Computed values

Task: estimate the HSE06 hybrid DFT result for P_Al in AlN (aluminum nitride) (charge +1, spin 1/2, about Cs symmetry, nucleus: Al with 4 N at 1.87 to 1.98 Å, 2.86 Å from the atom with the most spin, mean of 2 alike) (remark: this charge is never the stable one; the isotropic part lacks core polarization).
Answer: principal ²⁷Al hyperfine value (smallest in size) -3.45 MHz, principal ²⁷Al hyperfine value (middle in size) -11.7 MHz and principal ²⁷Al hyperfine value (largest in size) -11.8 MHz

Q: What does HSE06 hybrid DFT give for Sb on Al's site in alpha-Al2O3 [R-3c] (charge -1, spin 1/2, about C3 symmetry, nucleus: Al with 6 O at 1.88 to 2.00 Å, 3.17 Å from the atom with the most spin) (remark: the isotropic part lacks core polarization)?
A: The principal ²⁷Al hyperfine value (smallest in size) is -0.58 MHz, the principal ²⁷Al hyperfine value (middle in size) is -6.04 MHz and the principal ²⁷Al hyperfine value (largest in size) is -6.04 MHz.